Computed values

PBE gives AlGaAsP [Pmm2, orthorhombic] (ε_biax = -2.4% in the (010) plane) an electron band mass of 0.36 m0.
AM05 gives LaScInN3 [Imm2, orthorhombic] (remark: doubtful: the gap is so narrow that the bands may be inverted) an electron band mass of 0.21 m0.
mBJ gives α-AgSbS2 [C2/c] (+1.5% uniaxial strain along [001]) an electron band mass of 0.80 m0.
PBEsol predicts that a 2D sheet of GeSc2Te4 (εxx = +2.4%, other strain components zero, x ∥ shortest lattice vector) (remark: doubtful) has an electron band mass of 0.39 m0.
GLLB-SC predicts that zincblende cadmium telluride has an electron band mass of 0.08 m0. When it is measured, the electron mass is 0.0963 m_e (polaron mass, at resonance energy 1.28 meV, cyclotron resonance).
PBE predicts that InAl3As4 [R3m, rhombohedral] (ε_biax = -0.8% in the (0001) plane) has an electron band mass of 0.07 m0.
r2SCAN+D3(BJ) gives NaCu3O2 [R-3m, rhombohedral] (at a pressure of 2.5 GPa) an electron band mass of 2.43 m0.
optB88-vdW predicts that B-Ta2O5 [C2/c] (+2.25% biaxial strain in the (010) plane) (remark: doubtful) has an electron band mass of 2.16 m0.
mBJ predicts that cubic BaTiO3 [Pm-3m] (+1.8% shear strain between [110] and [001]) has an electron band mass of 0.79 m0. When BaTiO3 (P4mm) is measured, the electron mass is 6.5 m_e (n-type).
SCAN gives NaAlTe2 [I4/mcm, tetragonal] an electron band mass of 0.31 m0.
LDA predicts that Y4GaN5 [R-3m] has an electron band mass of 0.25 m0.
PBE+D3 predicts that La2LuAlO6 [C2/m, monoclinic] has an electron band mass of 0.84 m0.
PBE predicts that Cu4In3GaO8 [P2/m, monoclinic] (at a pressure of 12 GPa) has an electron band mass of 0.49 m0.
PBEsol predicts that CsAgPb2I6 [P4/mmm] has an electron band mass of 0.35 m0.
PBEsol predicts that Ba2SrTi3O9 [P4mm, tetragonal] (ε_biax = -2.4% in the (001) plane) has an electron band mass of 0.57 m0.
optB88-vdW gives SnGeC2 [Cm] (+0.5% biaxial strain in the (001) plane) an electron band mass of 0.18 m0.